[r2SCAN] β1-trinickel silicide, vanadium dopant on a Ni site, site fraction 1/24: lattice constant a = 3.480 Å, mean distance from the doped site to its 12 nearest neighbours = 2.490 Å, change in volume per atom = 1.372 %
[PBEsol] SnGe3S2Se2 (R3m): lattice constant a = 3.905 Å, lattice constant c = 39.38 Å, density = 5.351 g/cm³, mean distance to the nearest neighbour = 2.666 Å, shortest distance between two atoms = 2.592 Å